Simulation summary

With HSE06 (relaxed in HSE06), we obtain for interstitial H in amorphous In2O3 (mean over sites) (remark: a learned potential made the glass; not checked against measurements; some of its traps are shallow in r2SCAN, and may ionise in a larger cell) an energy difference at charge -1 (hydroxyl next to two trapped electrons minus hydride) of -0.70 eV.
With DFT-HSE06, we obtain for H_i in a-In-Ga-O (In:Ga = 2:1) (averaged over sites) (remark: a learned potential made the glass; not checked against measurements; some of its traps are shallow in r2SCAN, and may ionise in a larger cell) an energy difference at charge -1 (hydroxyl next to two trapped electrons minus hydride) of -0.19 eV.
With HISS, we obtain for hydrogen interstitial (H_i) in a-In-Ga-Zn-O with In:Ga:Zn = 4:1:1 (averaged over sites) (remark: a learned potential made the glass; not checked against measurements; some of its traps are shallow in r2SCAN, and may ionise in a larger cell) an energy difference at charge -1 (hydroxyl next to two trapped electrons minus hydride) of -0.30 eV.